Relaxed structures from a DFT study of Si2H6 adsorbed on Ni-terminated δ-Ni2Si(100) (axes b < a < c) precovered with 13.4 Si per nm²

They can include metastable forms and reference structures, such as a clean host or a free molecule. Learned potentials proposed many of the starting structures, and made any amorphous part.

A slab (H6Ni48Si40), relaxed in rev-vdW-DF2 with the first 32 atoms held:
94
Lattice="10.2355 0 0 -0.551 10.2207 0 0 0 27.5" pbc="T T F"
Ni 0.311 1.679 6
Ni 7.85 4.234 6
Ni 5.154 6.789 6
Ni 2.457 9.344 6
Ni 4.737 0.949 6.646
Ni 2.041 3.504 6.646
Ni 9.58 6.059 6.646
Ni 6.883 8.614 6.646
Si 9.008 0.055 6.872
Si 6.311 2.61 6.872
Si 3.615 5.165 6.872
Si 0.918 7.72 6.872
Si 2.542 1.332 7.232
Si -0.155 3.887 7.232
Si 7.384 6.443 7.232
Si 4.687 8.998 7.232
Ni 8.507 2.226 7.459
Ni 5.81 4.782 7.459
Ni 3.114 7.337 7.459
Ni 0.417 9.892 7.459
Ni 6.777 0.401 8.104
Ni 4.081 2.956 8.104
Ni 1.384 5.511 8.104
Ni 8.923 8.067 8.104
Ni 0.762 2.154 8.508
Ni 8.3 4.709 8.508
Ni 5.604 7.264 8.508
Ni 2.907 9.819 8.508
Ni 9.268 0.329 9.154
Ni 6.571 2.884 9.154
Ni 3.874 5.439 9.154
Ni 1.178 7.994 9.154
Si 5 1.223 9.297
Si 2.301 3.781 9.296
Si 9.842 6.334 9.298
Si 7.143 8.892 9.299
Si 8.766 2.497 9.738
Si 6.077 5.063 9.685
Si 3.37 7.61 9.738
Si 0.684 10.174 9.684
Ni 2.809 1.614 9.909
Ni 0.1 4.157 9.919
Ni 7.652 6.725 9.906
Ni 4.943 9.267 9.921
Ni 7.236 0.883 10.603
Ni 1.839 5.995 10.601
Ni 4.577 3.48 10.658
Ni 9.422 8.594 10.661
Ni 0.279 1.57 11.098
Ni 7.75 4.195 11.088
Ni 5.12 6.688 11.088
Ni 2.35 9.307 11.098
Ni 4.697 0.935 11.565
Ni 2.029 3.462 11.562
Ni 9.534 6.045 11.565
Ni 6.871 8.57 11.567
Si 6.242 2.552 12.005
Si 3.56 5.092 12.004
Si 0.845 7.662 12.011
Si 8.403 10.201 12.012
Si 2.476 1.263 12.135
Si 7.313 6.368 12.127
Si -0.185 3.856 12.17
Si 4.659 8.967 12.172
Ni 8.502 2.226 12.458
Ni 3.113 7.332 12.454
Ni 5.782 4.753 12.739
Ni 0.392 9.866 12.765
Ni 6.733 0.347 13.049
Ni 1.33 5.461 13.044
Ni 3.937 2.804 13.226
Ni 8.77 7.906 13.226
Si 0.096 1.53 13.914
Si 7.694 4.006 13.932
Si 4.932 6.62 13.933
Si 2.318 9.119 13.91
Si 4.58 0.716 14.058
Si 1.818 3.334 14.057
Si 9.412 5.821 14.063
Si 6.652 8.433 14.065
Si 8.026 1.71 14.701
Si 2.616 6.821 14.69
Si 5.129 4.065 14.854
Si -0.289 9.149 14.856
Si 6.469 0.074 15.473
Si 1.071 5.181 15.473
H 2.256 1.114 15.989
H 3.638 8.558 17.293
Si 2.491 1.039 17.468
H 3.598 1.99 17.796
H 1.333 8.153 17.946
H 1.239 1.489 18.149
Si 2.498 9.072 18.114
H 2.912 9.074 19.55

A slab (H6Ni48Si40), relaxed in rev-vdW-DF2 with the first 32 atoms held:
94
Lattice="10.2355 0 0 -0.551 10.2207 0 0 0 27.5" pbc="T T F"
Ni 0.311 1.679 6
Ni 7.85 4.234 6
Ni 5.154 6.789 6
Ni 2.457 9.344 6
Ni 4.737 0.949 6.646
Ni 2.041 3.504 6.646
Ni 9.58 6.059 6.646
Ni 6.883 8.614 6.646
Si 9.008 0.055 6.872
Si 6.311 2.61 6.872
Si 3.615 5.165 6.872
Si 0.918 7.72 6.872
Si 2.542 1.332 7.232
Si -0.155 3.887 7.232
Si 7.384 6.443 7.232
Si 4.687 8.998 7.232
Ni 8.507 2.226 7.459
Ni 5.81 4.782 7.459
Ni 3.114 7.337 7.459
Ni 0.417 9.892 7.459
Ni 6.777 0.401 8.104
Ni 4.081 2.956 8.104
Ni 1.384 5.511 8.104
Ni 8.923 8.067 8.104
Ni 0.762 2.154 8.508
Ni 8.3 4.709 8.508
Ni 5.604 7.264 8.508
Ni 2.907 9.819 8.508
Ni 9.268 0.329 9.154
Ni 6.571 2.884 9.154
Ni 3.874 5.439 9.154
Ni 1.178 7.994 9.154
Si 5 1.224 9.298
Si 2.301 3.781 9.299
Si 9.842 6.333 9.297
Si 7.143 8.891 9.296
Si 8.763 2.5 9.738
Si 6.078 5.064 9.684
Si 3.373 7.607 9.738
Si 0.684 10.174 9.685
Ni 2.81 1.615 9.906
Ni 0.101 4.157 9.921
Ni 7.651 6.724 9.909
Ni 4.943 9.267 9.919
Ni 7.232 0.885 10.601
Ni 1.843 5.993 10.603
Ni 4.58 3.483 10.661
Ni 9.419 8.59 10.657
Ni 0.279 1.578 11.087
Ni 7.744 4.197 11.099
Ni 5.122 6.681 11.098
Ni 2.358 9.306 11.087
Ni 4.693 0.935 11.565
Ni 2.03 3.46 11.567
Ni 9.54 6.046 11.565
Ni 6.872 8.573 11.562
Si 6.239 2.552 12.012
Si 3.562 5.091 12.012
Si 0.85 7.663 12.004
Si 8.403 10.203 12.003
Si 2.472 1.258 12.127
Si 7.319 6.375 12.135
Si -0.182 3.857 12.172
Si 4.658 8.966 12.17
Ni 8.508 2.221 12.454
Ni 3.109 7.337 12.458
Ni 0.39 9.864 12.735
Ni 5.786 4.757 12.766
Ni 6.724 0.351 13.044
Ni 1.342 5.458 13.048
Ni 3.929 2.796 13.227
Ni 8.78 7.915 13.227
Si 0.091 1.509 13.934
Si 7.713 4.01 13.908
Si 4.94 6.641 13.915
Si 2.3 9.116 13.934
Si 4.569 0.71 14.062
Si 1.811 3.322 14.065
Si 9.425 5.828 14.057
Si 6.661 8.445 14.057
Si 8.008 1.712 14.688
Si 2.635 6.82 14.701
Si 5.108 4.036 14.857
Si -0.261 9.179 14.852
Si 6.464 0.072 15.473
Si 1.078 5.185 15.472
H 7.076 6.229 16.01
H 9.069 3.431 17.215
Si 7.435 6.17 17.465
H 8.583 7.101 17.687
H 6.798 3.083 18.003
Si 7.991 3.977 18.096
H 6.253 6.655 18.241
H 8.487 3.981 19.505

A slab (H6Ni48Si40), relaxed in rev-vdW-DF2 with the first 32 atoms held:
94
Lattice="10.2355 0 0 -0.551 10.2207 0 0 0 27.5" pbc="T T F"
Ni 0.311 1.679 6
Ni 7.85 4.234 6
Ni 5.154 6.789 6
Ni 2.457 9.344 6
Ni 4.737 0.949 6.646
Ni 2.041 3.504 6.646
Ni 9.58 6.059 6.646
Ni 6.883 8.614 6.646
Si 9.008 0.055 6.872
Si 6.311 2.61 6.872
Si 3.615 5.165 6.872
Si 0.918 7.72 6.872
Si 2.542 1.332 7.232
Si -0.155 3.887 7.232
Si 7.384 6.443 7.232
Si 4.687 8.998 7.232
Ni 8.507 2.226 7.459
Ni 5.81 4.782 7.459
Ni 3.114 7.337 7.459
Ni 0.417 9.892 7.459
Ni 6.777 0.401 8.104
Ni 4.081 2.956 8.104
Ni 1.384 5.511 8.104
Ni 8.923 8.067 8.104
Ni 0.762 2.154 8.508
Ni 8.3 4.709 8.508
Ni 5.604 7.264 8.508
Ni 2.907 9.819 8.508
Ni 9.268 0.329 9.154
Ni 6.571 2.884 9.154
Ni 3.874 5.439 9.154
Ni 1.178 7.994 9.154
Si 5 1.223 9.297
Si 2.301 3.78 9.296
Si 9.842 6.334 9.298
Si 7.143 8.892 9.299
Si 8.766 2.497 9.738
Si 6.077 5.063 9.685
Si 3.37 7.61 9.738
Si 0.684 10.174 9.684
Ni 2.809 1.613 9.909
Ni 0.101 4.157 9.919
Ni 7.652 6.726 9.906
Ni 4.943 9.268 9.921
Ni 7.237 0.883 10.603
Ni 1.839 5.995 10.601
Ni 4.577 3.479 10.657
Ni 9.422 8.594 10.661
Ni 0.28 1.57 11.098
Ni 7.752 4.196 11.087
Ni 5.121 6.689 11.087
Ni 2.35 9.308 11.099
Ni 4.698 0.936 11.565
Ni 2.03 3.462 11.562
Ni 9.535 6.045 11.565
Ni 6.872 8.57 11.567
Si 6.243 2.553 12.004
Si 3.561 5.092 12.003
Si 0.846 7.662 12.012
Si 8.404 10.201 12.013
Si 2.477 1.264 12.135
Si 7.314 6.369 12.127
Si -0.184 3.856 12.17
Si 4.66 8.967 12.172
Ni 8.502 2.227 12.458
Ni 3.114 7.332 12.454
Ni 5.783 4.753 12.735
Ni 0.392 9.867 12.767
Ni 6.735 0.347 13.048
Ni 1.33 5.462 13.044
Ni 3.937 2.805 13.227
Ni 8.771 7.906 13.226
Si 0.098 1.531 13.914
Si 7.693 4.006 13.934
Si 4.933 6.619 13.934
Si 2.32 9.121 13.908
Si 4.582 0.717 14.057
Si 1.819 3.335 14.057
Si 9.411 5.82 14.062
Si 6.653 8.432 14.065
Si 8.028 1.709 14.701
Si 2.615 6.822 14.688
Si 5.132 4.069 14.852
Si -0.286 9.145 14.857
Si 6.471 0.074 15.472
Si 1.07 5.182 15.473
H 2.228 1.118 16.007
H 3.669 8.543 17.217
Si 2.585 1.06 17.462
H 3.732 1.993 17.684
H 1.399 8.195 18.007
Si 2.591 9.09 18.097
H 1.402 1.545 18.237
H 3.088 9.097 19.506

A slab (H6Ni48Si40), relaxed in rev-vdW-DF2 with the first 32 atoms held:
94
Lattice="10.2355 0 0 -0.551 10.2207 0 0 0 27.5" pbc="T T F"
Ni 0.311 1.679 6
Ni 7.85 4.234 6
Ni 5.154 6.789 6
Ni 2.457 9.344 6
Ni 4.737 0.949 6.646
Ni 2.041 3.504 6.646
Ni 9.58 6.059 6.646
Ni 6.883 8.614 6.646
Si 9.008 0.055 6.872
Si 6.311 2.61 6.872
Si 3.615 5.165 6.872
Si 0.918 7.72 6.872
Si 2.542 1.332 7.232
Si -0.155 3.887 7.232
Si 7.384 6.443 7.232
Si 4.687 8.998 7.232
Ni 8.507 2.226 7.459
Ni 5.81 4.782 7.459
Ni 3.114 7.337 7.459
Ni 0.417 9.892 7.459
Ni 6.777 0.401 8.104
Ni 4.081 2.956 8.104
Ni 1.384 5.511 8.104
Ni 8.923 8.067 8.104
Ni 0.762 2.154 8.508
Ni 8.3 4.709 8.508
Ni 5.604 7.264 8.508
Ni 2.907 9.819 8.508
Ni 9.268 0.329 9.154
Ni 6.571 2.884 9.154
Ni 3.874 5.439 9.154
Ni 1.178 7.994 9.154
Si 5 1.223 9.296
Si 2.301 3.781 9.297
Si 9.842 6.334 9.299
Si 7.143 8.891 9.298
Si 8.766 2.497 9.738
Si 6.077 5.063 9.685
Si 3.37 7.61 9.738
Si 0.684 10.174 9.684
Ni 2.808 1.614 9.909
Ni 0.101 4.157 9.921
Ni 7.652 6.725 9.906
Ni 4.943 9.267 9.92
Ni 7.236 0.882 10.601
Ni 1.84 5.996 10.603
Ni 4.576 3.48 10.657
Ni 9.422 8.594 10.661
Ni 0.28 1.571 11.099
Ni 7.752 4.197 11.086
Ni 5.121 6.689 11.086
Ni 2.351 9.307 11.098
Ni 4.697 0.936 11.562
Ni 2.03 3.464 11.565
Ni 9.536 6.046 11.567
Ni 6.872 8.569 11.565
Si 6.242 2.552 12.003
Si 3.561 5.094 12.004
Si 0.847 7.664 12.013
Si 8.403 10.2 12.011
Si 2.478 1.264 12.135
Si 7.314 6.369 12.126
Si -0.183 3.859 12.172
Si 4.658 8.967 12.17
Ni 8.502 2.227 12.454
Ni 3.115 7.332 12.458
Ni 5.784 4.753 12.734
Ni 0.393 9.866 12.766
Ni 6.731 0.345 13.044
Ni 1.332 5.466 13.048
Ni 3.937 2.805 13.227
Ni 8.771 7.906 13.227
Si 0.095 1.53 13.908
Si 7.691 4.005 13.935
Si 4.934 6.62 13.934
Si 2.321 9.123 13.915
Si 4.58 0.718 14.057
Si 1.818 3.337 14.057
Si 9.41 5.82 14.065
Si 6.654 8.433 14.062
Si 8.02 1.701 14.688
Si 2.623 6.831 14.7
Si 5.136 4.067 14.852
Si -0.291 9.151 14.857
Si 6.465 0.07 15.473
Si 1.074 5.188 15.472
H 2.35 1.009 16.01
H 9.683 2.852 17.214
Si 2.273 1.373 17.462
H 3.138 2.574 17.675
H 9.464 0.567 18.011
Si 0.054 1.808 18.097
H 2.826 0.226 18.245
H 0.034 2.309 19.504

A slab (H6Ni48Si40), relaxed in rev-vdW-DF2 with the first 32 atoms held:
94
Lattice="10.2355 0 0 -0.551 10.2207 0 0 0 27.5" pbc="T T F"
Ni 0.311 1.679 6
Ni 7.85 4.234 6
Ni 5.154 6.789 6
Ni 2.457 9.344 6
Ni 4.737 0.949 6.646
Ni 2.041 3.504 6.646
Ni 9.58 6.059 6.646
Ni 6.883 8.614 6.646
Si 9.008 0.055 6.872
Si 6.311 2.61 6.872
Si 3.615 5.165 6.872
Si 0.918 7.72 6.872
Si 2.542 1.332 7.232
Si -0.155 3.887 7.232
Si 7.384 6.443 7.232
Si 4.687 8.998 7.232
Ni 8.507 2.226 7.459
Ni 5.81 4.782 7.459
Ni 3.114 7.337 7.459
Ni 0.417 9.892 7.459
Ni 6.777 0.401 8.104
Ni 4.081 2.956 8.104
Ni 1.384 5.511 8.104
Ni 8.923 8.067 8.104
Ni 0.762 2.154 8.508
Ni 8.3 4.709 8.508
Ni 5.604 7.264 8.508
Ni 2.907 9.819 8.508
Ni 9.268 0.329 9.154
Ni 6.571 2.884 9.154
Ni 3.874 5.439 9.154
Ni 1.178 7.994 9.154
Si 5 1.223 9.297
Si 2.301 3.78 9.296
Si 9.842 6.334 9.298
Si 7.143 8.892 9.299
Si 8.766 2.497 9.738
Si 6.077 5.063 9.685
Si 3.37 7.61 9.738
Si 0.684 10.174 9.684
Ni 2.809 1.613 9.909
Ni 0.101 4.157 9.919
Ni 7.652 6.726 9.906
Ni 4.943 9.268 9.921
Ni 7.237 0.883 10.603
Ni 1.839 5.995 10.601
Ni 4.577 3.479 10.657
Ni 9.422 8.594 10.661
Ni 0.28 1.57 11.098
Ni 7.751 4.196 11.087
Ni 5.121 6.689 11.087
Ni 2.35 9.308 11.099
Ni 4.698 0.936 11.565
Ni 2.03 3.462 11.562
Ni 9.535 6.045 11.565
Ni 6.872 8.57 11.567
Si 6.243 2.553 12.004
Si 3.561 5.092 12.003
Si 0.846 7.662 12.011
Si 8.404 10.201 12.013
Si 2.477 1.264 12.135
Si 7.314 6.369 12.127
Si -0.184 3.856 12.17
Si 4.66 8.967 12.172
Ni 8.502 2.227 12.458
Ni 3.114 7.332 12.453
Ni 5.783 4.753 12.736
Ni 0.392 9.867 12.767
Ni 6.735 0.347 13.048
Ni 1.331 5.462 13.044
Ni 3.937 2.805 13.227
Ni 8.771 7.906 13.226
Si 0.098 1.531 13.914
Si 7.694 4.006 13.934
Si 4.933 6.619 13.934
Si 2.32 9.121 13.908
Si 4.582 0.717 14.057
Si 1.819 3.335 14.057
Si 9.411 5.82 14.062
Si 6.653 8.433 14.065
Si 8.028 1.71 14.701
Si 2.615 6.822 14.688
Si 5.132 4.068 14.853
Si -0.285 9.145 14.857
Si 6.471 0.074 15.472
Si 1.071 5.182 15.473
H 2.224 1.119 16.014
H 3.668 8.535 17.206
Si 2.605 1.066 17.463
H 3.763 1.991 17.662
H 1.405 8.207 18.024
Si 2.605 9.094 18.098
H 1.439 1.562 18.256
H 3.119 9.101 19.501
